DFT results

S at the Σ7 (321)[-111] symmetric tilt grain boundary in bcc Mo, A = 0.93 nm² per solute | DFT-PBEsol (remark: only its sign in r2SCAN was checked against measurements) | Rice-Wang change in the work of separation per solute atom (negative if embrittling) (solute at its most stable site on either fracture surface) -1.76 eV